compound & case & theory & result \\
\hline
otherwise H-covered Si(001)-2×1 & reaction Si2H6(g) → SiH3* + SiH3* (dissociative adsorption) at the two atoms of one dimer (bare Ge and bare Ge), 2.36 nm² cell & r²SCAN+rVV10 & Si-Ge distance at the transition state (a bond that the reaction forms, shorter of two) 2.57 Å; Si-Ge distance at the transition state (a bond that the reaction forms, longer of two) 2.94 Å; Si-Si distance at the transition state (a bond that the reaction breaks) 2.51 Å; lower bound on the transition state's imaginary frequency 214 cm-1 \\
adsorbate-free Ge(100) reconstructed p(2×2) with buckled dimers & reaction SiMe3(NMe2) → SiMe3* + NMe2* (dissociative adsorption), periodic surface cell, 1.28 nm² & r²SCAN+rVV10 & Si-Ge distance at the transition state (a bond that the reaction forms) 2.66 Å; N-Ge distance at the transition state (a bond that the reaction forms) 1.98 Å; Si-N distance at the transition state (a bond that the reaction breaks) 2.40 Å; lower bound on the transition state's imaginary frequency 120 cm-1 \\